Formula & Symmetry & Case & Method & Remark & Result \\
\hline
the reaction Ru(acac)* → Ru* + acac* on Ru/Si-terminated CsCl-type RuSi(110) & - & acac: acetylacetonate & RPBE//rev-vdW-DF2 & - & transition-state energy relative to the adsorbed reactant 1.55 eV \\
the product complex of the gas-phase ligand exchange MoO2(acac)2 + Si2H6 → MoH(O)2(acac) + CH3C(O)CHC(CH3)OSiH2SiH3 & - & singlet; acac: acetylacetonate & PW6B95-D3(BJ)//ωB97X-D3(BJ) & not checked against measurements & ΔH(298 K) relative to separated reactants 23.4 kJ mol⁻¹ \\
metal-ferroelectric-metal stack of (001)-oriented P4mm PbTiO3 and Pt(001) electrodes at zero bias & - & 17 cation planes thick, ending in TiO2, fcc Pt strained to fit the film, abrupt single-domain model, with Sn in place of all the outermost cations at its top interface, polarized toward the top interface & r²SCAN+rVV10 & not checked against measurements & out-of-plane strain at the film center relative to bulk with the same in-plane lattice parameters 2.3 %; mean bulk cation–anion polar displacement along the out-of-plane direction 0.41 angstrom \\
gaseous RuI(CO)4 & - & name: tetracarbonyliodoruthenium & r²SCAN-D4//ωB97X-D3(BJ) & not checked against measurements; probably a little low, as the bonds to iodine come out too short & vertical electron affinity (VEA) 2.31 eV; VDE (anion) 3.22 eV \\
diamond cubic Si & - & Cr at an interstitial site (Cr_i), total magnetization (μB): 5 for q = +1, 4 for q = 0 & DD-r²SCAN & such values missed their lab check & vertical optical emission energy, conduction band to defect, charge +1 before capture 0.06 eV; vertical excitation energy from the defect level to the CBM, initial charge state 0 0.11 eV; photon energy of vertical emission on hole capture at charge 0, if radiative 1.04 eV; vertical optical transition energy for hole ionization at q = +1 1.09 eV \\
amorphous Ga-Zn oxide (Ga:Zn = 1:5) & - & O atom (bonded to 2 Ga and 1 Zn; 3.36 Å from the defect) at an O vacancy (charge 0; the missing O was bonded to 1 Ga and 3 Zn; nearest metals Zn at 1.3 Å, Zn at 1.6 Å, Zn at 1.8 Å, Ga at 2.3 Å and Zn at 3.3 Å) & r²SCAN & such values missed their lab check; a learned potential made the glass & ¹⁷O quadrupolar coupling constant C_Q 4.09 MHz; quadrupolar asymmetry parameter ηQ 0.18 \\
gas-phase reaction e + SiF2Cl2 → SiFCl2 + F⁺ + 2e & - & - & CCSD(T)//ωB97X-D3(BJ) & not checked against measurements & thermodynamic energy threshold E_thr at 0 K 24.16 eV \\
MoOCl4(ads) → MoCl4(ads) + O(ads) on MoSi2(112) (tetragonal, Si termination, Mo precoverage 19.4 nm⁻²) & - & surface cell area 1.24 nm² & r²SCAN+rVV10//rev-vdW-DF2 & the same calculation in rev-vdW-DF2 missed its lab check on clean surfaces' barriers; the barrier may be far too high, as the path may not begin at the reactant's lowest pose; the surface itself rearranges; the layer rearranges into a lower form than its reference; only an estimate, as no saddle converged; the clean surface's value is doubtful & coverage-induced shift of the transition-state energy from its clean-surface value, both relative to the gas phase -4.97 eV \\
gaseous Fe(allyl) & - & name: (allyl)iron & binary-encounter-Bethe (BEB) theory on Hartree-Fock orbitals with an ωB97M-V threshold & not checked against measurements; Hartree-Fock's electronic state may differ from DFT's; a ground state's spin is unsure & Maxwellian electron-impact ionization rate coefficient at Te = 2 eV 1.5e-15 m³/s; Maxwellian electron-impact ionization rate coefficient at Te = 3 eV 6.5e-15 m³/s; Maxwellian electron-impact ionization rate coefficient at Te = 5 eV 2.6e-14 m³/s; Maxwellian electron-impact ionization rate coefficient at Te = 10 eV 9.8e-14 m³/s \\
gas-phase dissociative ionization e⁻ + Ru(allyl)I(CO)3 → Ru(allyl)I(CO)2⁺ + CO + 2 e⁻ & - & - & PBE0-D3(BJ)//ωB97X-D3(BJ) & not checked against measurements & thermodynamic energy threshold E_thr at 0 K 9.32 eV \\
monoclinic ZrO2 & - & Pd at an interstitial site (Pd_i), minimum-energy geometry along the jump path & r²SCAN & not checked against measurements & P_min (q = 0), lowest principal value of the elastic dipole tensor Pij (P > 0 for expansion) 7.9 eV; second-largest principal component of the elastic dipole tensor for charge state 0 (positive if the defect expands the lattice) 11.5 eV; highest principal component of the elastic dipole tensor, P_max (charge state 0, positive for expansion of the host) 16.6 eV \\
alpha-quartz SiO2 & P3_221, No. 154 & P on the Si site (P_Si), charge 0, spin 1/2, about C2 symmetry, nucleus: P with 4 O at 1.59 to 1.67 Å, part of the defect and with the most spin & HSE06 & this charge is never the stable one; the isotropic part lacks core polarization & weakest principal phosphorus-31 hyperfine coupling 2984 MHz; ³¹P principal hyperfine coupling constant (intermediate in magnitude) 3024 MHz; ³¹P principal hyperfine coupling constant (largest in magnitude) 3417 MHz \\
Co substituting for Si at the coincidence interface of Si-terminated CoSi2(111) with Ru(0001) & - & one antisite atom per 0.86 nm², matched at 7:13 surface cells, rotated by 5.2°, Ru strained by 2% and 2% & r²SCAN & not checked against measurements; an idealized interface, with no sites tried inside the Ru; the conductor would break within itself first & E_seg,FS (antisite, bulk CoSi2 substitutional site to CoSi2 fracture surface, negative if bound) -0.94 eV \\
LaPdSn & Pnma & r2SCAN structure, axes b < a < c & LAK & - & ballistic conductance per unit area across the (111) plane 0.401 ×10¹⁵ S/m² \\
β-Ga2O3 & C2/m & Er on Ga's site, octahedral Ga site, neutral, averaged over directions & PBEsol (partly with r²SCAN force constants) + T-matrix and Boltzmann transport & the same calculation in r2SCAN missed its lab check & 300 K lattice thermal conductivity at a defect density of 1E17 cm-3 17.0 W/m-K; κL at 300 K with 1 × 10¹⁸ defects/cm³ 16.9 W/m-K; 300 K lattice thermal conductivity at a defect density of 1E19 cm-3 16.1 W/m-K; lattice heat conductivity for 1 × 10²⁰ defects per cubic centimetre at 300 K 12.8 W/m-K; κL at 300 K with 1 × 10²¹ defects/cm³ 7.01 W/m-K \\
an extra C atom in amorphous Ta2N & - & in one cell, at the most stable site, with nearby atoms Ta 2.24, Ta 2.28, Ta 2.31, Ta 2.37, Ta 2.40, Ta 2.41, Ta 2.54 Å away & r²SCAN & a learned potential made the glass & lowest of the three local vibrational mode (LVM) frequencies of C in the frozen host 364 cm-1; intermediate of the three vibrational eigenfrequencies of the C atom in a static host 495 cm-1; ν_max of the three C modes (host fixed) 538 cm-1 \\
gas-phase ion-pair formation e⁻ + InCl2(OtBu) → InCl(OtBu)⁺ + Cl⁻ + e⁻ & - & - & B2GP-PLYP-D3(BJ)//ωB97X-D3(BJ) & not checked against measurements & thermodynamic energy threshold E_thr at 0 K 7.54 eV \\
a 3-atom In cluster on bare TiN(111), ending in Ti & - & lowest form found, unreacted with the surface & RPBE & the same calculation in r2SCAN+rVV10 missed its lab check; the slab's magnetism may be an artefact & mean adsorption energy per atom relative to free atoms (positive = exothermic) 2.70 eV \\
amorphous InGaZnO_x (In/Ga/Zn molar ratio 1/2/1) & - & O atom (bonded to 2 In and 2 Zn; 3.17 Å from the defect) at an O vacancy (charge 0; the missing O was bonded to 1 In, 2 Ga and 1 Zn; nearest metals Ga at 1.6 Å, In at 1.6 Å, Zn at 1.9 Å, Ga at 3.2 Å and Ga at 3.2 Å) & HSE06 on r²SCAN geometries & such values missed their lab check; a learned potential made the glass; includes a lasting rearrangement of the glass & ¹⁷O quadrupolar coupling constant C_Q -2.66 MHz \\
O-deficient orthorhombic Pca2_1 Hf0.75Zr0.25O2 with uncompensated vacancies on 4.69% of the O sites & - & zero stress, single Hf24Zr8O61 SQS, homogeneous polarization switching via Pbcm, O ions crossing the cation planes & HSE06 on r²SCAN+rVV10 geometries & not checked against measurements & energy barrier for polarization reversal 168.3 meV per formula unit \\
adsorbed O3 on a bare monoclinic HfO2 (-111) surface & - & not dissociated, surface concentration 0.76E14 cm-2 & ωB97M-V//r²SCAN+rVV10 & - & adsorption energy, negative when adsorption is favourable -1.11 eV \\
C & Fd-3m & Ge on C's site, neutral, 1e20 defects/cm³ & PBEsol (partly with r²SCAN force constants) + T-matrix and Boltzmann transport & the same calculation in r2SCAN missed its lab check & mean defect scattering rate of 4 THz phonons 1.8 ns⁻¹; mean defect scattering rate of 6 THz phonons 21 ns⁻¹; mean defect scattering rate of 8 THz phonons 440 ns⁻¹; mean defect scattering rate of 12 THz phonons 110 ns⁻¹; mean defect scattering rate of 16 THz phonons 96 ns⁻¹; mean defect scattering rate of 24 THz phonons 89 ns⁻¹ \\
NiAl & Pm-3m, No. 221 & Pd on the Ni site (Pd_Ni), chemical-potential range limited by precipitation of the pure elements or by vacancies forming spontaneously, without other compounds as competing phases & RPBE on r²SCAN geometries & not checked against measurements & Pd impurity formation energy in the Ni-rich limit, referenced to bulk Pd -0.21 eV; Pd impurity formation energy in the Al-rich limit, referenced to bulk Pd -1.25 eV \\
Mo(110) with adsorbed cyclo-C(CHCH)CHCHCHCH & - & - & rev-vdW-DF2 & - & shortest C–Mo bond length between adsorbate and surface 2.21 angstrom; longest C–C bond in the adsorbed species 1.51 angstrom \\